Computed values

Within optB88-vdW//rev-vdW-DF2, the decomposition of the BN adsorbate to B and N adatoms on molybdenum (321) (remark: not checked against measurements) is found to have an energy change of the surface reaction, each species adsorbed on its own of 0.66 eV. decomposition of surface-bound CH<sub>3</sub>NCH to CH<sub>2</sub>NCH* and H* on Ru/Si-terminated CsCl-type RuSi (110) was studied in optB88-vdW//rev-vdW-DF2 (remark: not checked against measurements), where its energy change of the surface reaction, each species adsorbed on its own equals 0.73 eV. Within RPBE//rev-vdW-DF2, scission of surface-bound Ti(NH<sub>3</sub>)Cl<sub>3</sub> into surface-bound TiCl<sub>3</sub> and NH<sub>3</sub> on the N/Ti termination of TiN(100) (remark: this method puts whole depositions too far uphill) is found to have an energy change of the surface reaction, each species adsorbed on its own of 0.17 eV. Within optB88-vdW//rev-vdW-DF2, CH<sub>3</sub>CH(a) → CH<sub>3</sub>C(a) + H(a) on the Ru(10-11) facet (remark: not checked against measurements) is found to have an energy change of the surface reaction, each species adsorbed on its own of -0.88 eV. the reaction Rh(CH2CHCHCH2)(Cp)* + O* → Rh(CH2CHCHCH2)* + cyclo[CH(O)CHCHCHCH]* on Rh(111) was studied in r2SCAN+rVV10//rev-vdW-DF2 (remark: this method puts whole depositions too far uphill; the slab's lower magnetic state isn't used), where its energy change of the surface reaction, each species adsorbed on its own equals 0.41 eV. Within RPBE//r2SCAN+rVV10, the reaction SiMe2(nBu)(NMe2) → C8H20NSi* + H* (by C-H scission; SiMe2(nBu)(NMe2) = butyl(dimethylamino)dimethylsilane) on bare copper(111) (lateral cell area: 1.48 nm²) (remark: not checked against measurements) is found to have a reaction energy from the separated reactants to the adsorbed products, with the surface annealed of 1.82 eV. Within HSE06-D3(BJ)//r2SCAN+rVV10, the reaction H* + H* → H2(g) (recombinative desorption) at the two atoms of one dimer (Si-H and Si-H) on Si<sub>0.25</sub>Ge<sub>0.75</sub>(001)-(2×1) at the Si in-plane lattice parameter (ε = −3.0%), otherwise clean (2.36 nm² slab cell) (remark: not checked against measurements; one random arrangement of the alloy) is found to have a reaction energy to the separated products of 1.95 eV, a reaction energy, final state = products on the surface before desorption of 1.85 eV and a product desorption energy of 0.09 eV. Within ωB97M-V//r2SCAN+rVV10, the reaction PCl3 → PCl2(HO)* + Cl* (in which its P-Cl bond parts, with what it took from the surface in brackets) on a-Al<sub>2</sub>O<sub>3</sub> with a surface OH coverage of 7.2 per nm² (lateral cell area: 1.11 nm²) (remark: not checked against measurements; a product has no bond to the surface, and might desorb; one patch of a glass that a learned potential made; the slab has a lower form) is found to have a reaction energy from the separated reactants to the adsorbed products, with the surface annealed of -1.41 eV. Within optB88-vdW//r2SCAN+rVV10, the reaction [C2H3O2]* + Ru(EtCp)(NC4H4) → EtCp* + [C2H3O2]Ru(NC4H4) (Ru(EtCp)(NC4H4) = (ethylcyclopentadienyl)(pyrrolyl)ruthenium) at a full inhibitor layer of acetic acid (bound by AcOH + OH* → C2H3O2* + H2O; 0.7 per nm²) on methylated amorphous SiO2 (a model of SiOCH), with 2.8 Si-CH3 and 1.4 OH per nm² (1.45 nm² cell) (remark: not checked against measurements; one patch of a glass that a learned potential made; the by-product is still bonded; the slab may have a lower form) is found to have a ΔE (separated reactants → intermediate with by-product still attached) of 1.86 eV. The reaction APTES → C9H22NO3Si* + H* (by N-H scission, opening one of the surface's Si-N bonds; APTES = (3-aminopropyl)triethoxysilane) on amorphous Si3N4 with 4.3 NH2 and 4.3 NH per nm² (1.16 nm² cell) was studied in ωB97M-V//r2SCAN+rVV10 (remark: not checked against measurements; its edge-sharing tetrahedra may be unusually reactive; one patch of a glass that a learned potential made; the slab has a lower form), where its reaction energy from the separated reactants to the adsorbed products, with the surface annealed equals -1.28 eV. The reaction MoCl4* → MoCl3* + Cl* (further dissociation; following MoCl5 → MoCl4* + Cl*; the grafted Mo is bonded to four W of the surface) on adsorbate-free W(110) (1.13 nm² slab cell) was studied in RPBE//r2SCAN+rVV10 (remark: not checked against measurements; a structure isn't fully relaxed), where its reaction energy equals 0.01 eV. the reaction CH3C(CH2)NH* → CH3C(CH2)N* + H* on Ni/Si-terminated NiSi(111) was studied in r2SCAN+rVV10//rev-vdW-DF2 (remark: not checked against measurements), where its energy change of the surface reaction, each species adsorbed on its own equals -0.12 eV.